First-principles data

| Formula | Symmetry | Case | Theory | Isotropic part of the beryllium-9 hyperfine coupling tensor [MHz] | Dipolar hyperfine coupling constant T of ⁹Be (A∥ = a_iso + 2T) [MHz] | ⁹Be quadrupole coupling constant [MHz] | Voronoi spin population of the atom [electrons] |
|---|---|---|---|---|---|---|---|
| wurtzite GaN | P63mc | Fe on Ga's site next to interstitial Be, charge +2, spin 5/2, about Cs symmetry, nucleus: Be with 3 N at 1.66 to 1.67 Å and 6 Ga at 2.26 to 2.61 Å, part of the defect, 3.75 Å from the atom with the most spin | PBEsol on HSE06 geometries | -1.30 | -0.27 | 1.68 | 0.021 |
| h-BN | P63/mmc | Be on B's site, at the measured lattice, charge 0, spin 1/2, about C2v symmetry, nucleus: Be with 3 N at 1.54 to 1.58 Å, part of the defect, 1.58 Å from the atom with the most spin | PBEsol on HSE06 geometries | 2.29 | -0.47 | 2.39 | -0.002 |
| wurtzite AlN | P6_3mc | aluminum-site beryllium neighboring aluminum-site calcium, charge -1, spin 1/2, about C1 symmetry, nucleus: Be with 4 N at 1.79 to 1.82 Å, part of the defect, 1.79 Å from the atom with the most spin | r2SCAN on HSE06 geometries | 5.07 | -0.87 | 0.32 | -0.009 |